Computed values

compound; space group; system; experiment; method; remark; ΔEf [eV/atom]
Ru8Nb4TaTi3; P4mm; -; -; r2SCAN; -; -0.49
Pb2HfTiO6; P4/mmm; -; -; MACE-MPA-0+D3(BJ) (machine-learned potential); -; -2.62
GeSSe; Pc; -; -; LDA; doubtful: it includes the strain energy of another functional's geometry; -0.28
NbTaC2; P-6m2; -; -; RPBE; -; -0.21
Mo2NbTaC2; P3m1; ordered P3m1 structure with 20% unlike-atom pairs; -; AM05; doubtful: it includes the strain energy of another functional's geometry; -0.39
Pb2ReTaSi2; C2/m; -; -; SevenNet-l3i5 (machine-learned potential); -; 0.55
antiperovskite InLa3C; -; -; -; MACE-MPA-0 (machine-learned potential); -; -0.37
SnAg2Au; P-6m2; -; -; PBEsol; -; 0.06
beta-quartz GeO2; -; -; GeO2 (phase not stated): formation enthalpy -538 kJ/mol, or -1.86 eV/atom (298 K); PBE; -; -1.50
B1 InN; -; -; InN (P63mc): formation enthalpy -4.2 kcal/mol (298 K); PBE; -; 0.32
NbLaLi4N4; P2/m; -; -; PBEsol; -; -0.94
Hg2AsI; R3m; -; -; PET-MAD-S 1.6 (machine-learned potential); -; -0.16